{"compound": "clean (0001) face of Al2O3 in the alpha phase", "system": "surface Al atom (bonded to 3 O, and to N of the adsorbate; 0.3 Å above the adsorbate-free surface's top heavy atom) beside intact adsorbed SiH2(NHtBu)2, θ = 0.73 nm⁻²", "method": "r2SCAN ΔSCF on r2SCAN+rVV10 geometries", "remark": "its lab check passed, but had no case like this; partly dissociated, with a bond stretched by over 18%; its calibration, in a metal, may not carry over; a bond of the surface opens", "Al 2p3/2 binding energy (referenced to the vacuum level of the adsorbate-free surface, calibrated to one measured line) [eV]": 77.86}
{"compound": "bare NiAl(110)", "system": "Al atom (bonded to 3 C, and to 2 Ni and Al of the surface) of intact adsorbed AlMe3, coverage 1.08 per nm²", "method": "r2SCAN ΔSCF on r2SCAN+rVV10 geometries", "remark": "its lab check passed, but had no case like this; its calibration, in a metal, may not carry over", "binding energy E_b of the aluminum 2p3/2 level with respect to the Fermi energy after calibration to one experimental line [eV]": 72.35}